DFT results

surface reaction C₂H₂_ads → CHC_ads + H_ads on NiAl(110), Al/Ni termination by rev-vdW-DF2 (remark: this method missed its lab check) → E_TS − E_IS, with the adsorbed reactant as initial state 1.43 eV, transition-state level on the energy profile, with the gas-phase reactant as zero -0.72 eV
CH₃NCH₂* → CH₃N* + CH₂* on Ni/Si-terminated NiSi(111) by optB88-vdW//rev-vdW-DF2 (remark: the same calculation in rev-vdW-DF2 missed its lab check) → E_TS − E_IS, with the adsorbed reactant as initial state 1.11 eV, transition-state level on the energy profile, with the gas-phase reactant as zero -1.30 eV
the reaction CHF2* → CF2* + H* on Ir(211) by r2SCAN+rVV10//rev-vdW-DF2 (remark: the same calculation in rev-vdW-DF2 missed its lab check; the saddle is mainly another motion than the bond's breaking) → E_TS − E_IS, with the adsorbed reactant as initial state 0.25 eV
reaction AlH3(N(CH3)3)* → AlH3* + N(CH3)3* on Al-terminated θ-CuAl2(001) precovered with 1.1 acac per nm², 1.83 nm² cell, acac: acetylacetonate by r2SCAN+rVV10//rev-vdW-DF2 (remark: the same calculation in rev-vdW-DF2 missed its lab check on clean surfaces' barriers; only an estimate, as no saddle converged) → E_TS − E_IS, with the adsorbed reactant as initial state 1.14 eV, transition-state level on the energy profile, with the gas-phase reactant as zero -0.72 eV
the reaction SiClI3* → SiClI2* + I* on Si-terminated tetragonal MoSi2(112) by RPBE//rev-vdW-DF2 (remark: an adsorbate has partly split; the saddle is mainly another motion than the bond's breaking; further bonds break past the saddle) → E_TS − E_IS, with the adsorbed reactant as initial state 0.18 eV
surface step RuH₂(PF₃)₂(ads) → RuH₂(PF₃)(ads) + PF₃(ads) on CsCl-structured RuSi(110) with mixed Ru/Si termination by r2SCAN+rVV10//rev-vdW-DF2 (remark: the same calculation in rev-vdW-DF2 missed its lab check; the barrier may be too low, as DFT didn't follow the whole path) → E_TS − E_IS, with the adsorbed reactant as initial state 1.03 eV
H abstraction from adsorbed AlH₂(N(CH₃)₂), giving AlH(N(CH₃)₂)* + H*, on Mo(110) by RPBE//rev-vdW-DF2 → E_TS − E_IS, with the adsorbed reactant as initial state 0.02 eV, transition-state level on the energy profile, with the gas-phase reactant as zero -1.96 eV
elementary step CHCHC* + * → CCHC* + H* on Ni(111) by RPBE//rev-vdW-DF2 → E_TS − E_IS, with the adsorbed reactant as initial state 0.87 eV
reaction SiH2Cl2* → SiH2Cl* + Cl* on Co/Si-terminated CoSi(100) precovered with 8.5 Cl per nm², supercell area of 1.17 nm² by optB88-vdW//rev-vdW-DF2 (remark: the same calculation in rev-vdW-DF2 missed its lab check on clean surfaces' barriers; the surface itself rearranges; it may split as it lands; the layer rearranges into a higher form than its reference, and a lower one may exist) → E_TS − E_IS, with the adsorbed reactant as initial state 3.32 eV
AlO* → Al* + O* on Al-terminated RuAl(100) by rev-vdW-DF2 (remark: this method missed its lab check) → E_TS − E_IS, with the adsorbed reactant as initial state 1.21 eV
elementary step CHCHCCHC* + * → CCHCCHC* + H* on Rh(111) by rev-vdW-DF2 (remark: this method missed its lab check) → E_TS − E_IS, with the adsorbed reactant as initial state 0.76 eV
surface reaction CHCCHCHCC(a) → CHCCH(a) + CHCC(a) over Si-terminated IrSi(011) (axes b < a < c) by r2SCAN+rVV10//rev-vdW-DF2 (remark: the same calculation in rev-vdW-DF2 missed its lab check) → E_TS − E_IS, with the adsorbed reactant as initial state 2.04 eV
elementary step PF₃* + * → PF₂* + F* on Co(0001) by rev-vdW-DF2 (remark: this method missed its lab check) → E_TS − E_IS, with the adsorbed reactant as initial state 1.02 eV, transition-state level on the energy profile, with the gas-phase reactant as zero -0.48 eV
decomposition of chemisorbed or physisorbed RhCl(CO) to surface-bound Rh(CO) and Cl on Al/Rh-terminated RhAl(110) by RPBE//rev-vdW-DF2 → E_TS − E_IS, with the adsorbed reactant as initial state 0.58 eV
reaction Al(N(CH3)2)2(Cp)* → Al(N(CH3)2)2* + (Cp)* on Al-terminated Al3Ti(110) by r2SCAN+rVV10//rev-vdW-DF2 (remark: the same calculation in rev-vdW-DF2 missed its lab check; the barrier may be too low, as DFT didn't follow the whole path) → E_TS − E_IS, with the adsorbed reactant as initial state 0.55 eV, transition-state level on the energy profile, with the gas-phase reactant as zero -2.28 eV
H loss from adsorbed CH₃CCH₂ to give CH₂CCH₂* and H* on β-Mo₂N(001) with Mo/N termination by RPBE//rev-vdW-DF2 → E_TS − E_IS, with the adsorbed reactant as initial state 0.28 eV
dissociation step *CH₃C(CH₃)NC(CH₃)(O)O → *CH₃C(CH₃)N + *CH₃C(O)O on the (111) facet of Cu by rev-vdW-DF2 (remark: this method missed its lab check) → E_TS − E_IS, with the adsorbed reactant as initial state 0.24 eV
(CH₃)₃CNH₂* dissociation to (CH₃)₃CNH* + H* over ε-TaN(101̄1) with N termination by RPBE//rev-vdW-DF2 → E_TS − E_IS, with the adsorbed reactant as initial state 0.87 eV, transition-state level on the energy profile, with the gas-phase reactant as zero -0.18 eV
Ti(CH₃)I₃* → TiI₃* + CH₃* on Al-terminated γ-TiAl(110) by rev-vdW-DF2 (remark: this method missed its lab check) → E_TS − E_IS, with the adsorbed reactant as initial state 0.52 eV
reaction Ru(tmm)(CO)3* → Ru(CO)3* + tmm* on Ru(0001) precovered with 10.1 O per nm², 1.59 nm² cell, tmm: trimethylenemethane by RPBE//rev-vdW-DF2 (remark: the barrier may be far too high, as the path may not begin at the reactant's lowest pose; DFT didn't follow the whole path; the reactant is unbound in this method, so this means little) → E_TS − E_IS, with the adsorbed reactant as initial state 1.71 eV
surface reaction CHCHCCHC(ads) → CHCCCHC(ads) + H(ads) on C49-TiSi₂(021) with Si termination (lattice parameters a < c < b) by rev-vdW-DF2 (remark: this method missed its lab check; the saddle has no imaginary mode on a rigid slab) → E_TS − E_IS, with the adsorbed reactant as initial state 1.91 eV
Rh(PF₃)₂ dissociation into Rh(PF₃) and PF₃ on the Si-terminated (011) surface of MnP-type RhSi (lattice axes b < a < c) by RPBE//rev-vdW-DF2 → E_TS − E_IS, with the adsorbed reactant as initial state 1.44 eV
H loss from CH₂C* to give CHC* and H* on the Si-terminated (210) facet of HfSi (axis convention b < c < a) by optB88-vdW//rev-vdW-DF2 (remark: the same calculation in rev-vdW-DF2 missed its lab check) → E_TS − E_IS, with the adsorbed reactant as initial state 1.12 eV
ligand loss from Al(CH₃CH(CH₂)CH₃)2* to give Al(CH₃CH(CH₂)CH₃)* and CH₃CH(CH₂)CH₃* on aluminum/iridium-terminated IrAl(110) by r2SCAN+rVV10//rev-vdW-DF2 (remark: the same calculation in rev-vdW-DF2 missed its lab check) → E_TS − E_IS, with the adsorbed reactant as initial state 0.43 eV